When CsBe2BS4 [Ima2] is calculated with r2SCAN+rVV10, the E_form is -1.06 eV atom⁻¹.
When SnSe, doped with 10^19.8 cm⁻³ Na, grown at 400 °C with anion share 1 and 10^−3 bar of hydrogen is calculated with VASP (PBEsol with hybrid band edges) (remark: in holes, at the solubility limit), the doping limit in cm⁻³ (log10) is 19.78.
When Al20Mg2Sc [Cmmm] is calculated with r2SCAN, the net magnetization is 0.00 μB per atom.
We ran PBE on In3Ac2La7N3 [Cmmm] and found that its calculated density is 7.17 g/cm^3, its cohesion energy is 4.81 eV atom⁻¹ and its D(EF) is 0.51 per eV per atom.
We ran r2SCAN on Ni4AcCa [P6/mmm] (remark: the magnetic order is undecided) and found that its net magnetization is 0.00 μB per atom.
When Tc2P3 [C2/m] is calculated with r2SCAN, the mean atomic volume is 14.3 A^3/atom.
When Al5NiTi [P4/mmm] is calculated with r2SCAN, the calculated density is 3.77 g/cm^3, the E_compound − E_competing phases is 34 meV atom⁻¹, the cohesion energy is 4.35 eV atom⁻¹ and the D(EF) is 0.42 per eV per atom.
We ran r2SCAN on Cu3Y2CaSi3 [P-6m2] and found that its E_form is -0.64 eV atom⁻¹.
We ran VASP (PBE) on 6e15 cm-3 doped 3C-BN of thickness 20 µm (remark: an upper limit) and found that its decimal logarithm of the current density due to tunnelling at breakdown is -20 A/cm².
When ilmenite-type ZnGeO3 [R-3] is calculated with PBEsol, the mean atomic volume is 9.9 A^3/atom.
We ran r2SCAN+D4 on CdCl2 [P-3m1] and found that its calculated density is 4.04 g/cm^3. Experiment gives CdCl2 (R-3m) a density of 4.05 g/cm³ (given as relative density).
When WSe2 (dopant: Nb, doping density: 10^20.7/cm³, growth: 650 °C at anion share 0.3) is calculated with our DFT code (r2SCAN), the log10 of the hole concentration in cm⁻³ is 20.70, the acceptor energy level is 0.0823 eV and the supersaturation (μ − μ_sat) is -0.0148 eV.
We ran HSE06 on PaCF [P6_3mc] and found that its calculated smallest direct band-gap energy Eg,dir is 1.45 eV.
We ran HSE06+D3 on AlGaS3 [Cc] and found that its net magnetization is 0.00 μB per atom.
We ran our DFT code (r2SCAN) on 4H-SiC, doped with 10^17 cm⁻³ Ga, grown at 1425 °C with anion share 0.8 and found that its log10 of the hole concentration in cm⁻³ is 16.60.
We ran r2SCAN on the (212) PdHo2BaO5 surface [P4/mbm] (remark: may be polar) and found that its specific surface energy is 1.53 J/m².